[PET-OMat-S (machine-learned potential)] NbC₂ (P6/mmm, No. 191): volume = 9.2 Å³/atom
[PBEsol] K₂BaCd₂S₄ (C2/m, No. 12): volume = 29.1 Å³/atom
[r²SCAN] Ti₄Ru₅Al (P4/mmm, No. 123), [100] axis strained uniaxially by +1.2%: density of states within about 0.2 eV of the Fermi level = 0.229 states/eV per atom, energy relative to the unstrained cell = 2.212 meV/atom, uniaxial stress, positive in tension = 4.592 GPa
[PBEsol] TiMnPt₂ (P4/mmm, No. 123), in the unit cell of ZrMnPt₂ (remark: doubtful): density of states within about 0.2 eV of the Fermi level = 0.684 states/eV per atom, mean Fermi velocity = 3.318 10⁵ m/s, spin polarisation near the Fermi level = -77.73 %, largest spin moment on one atom = 3.228 μB, magnetocrystalline anisotropy (positive for an easy axis) = 0.509 meV/atom, magnetocrystalline anisotropy per volume (positive for an easy axis) = 5.269 MJ/m³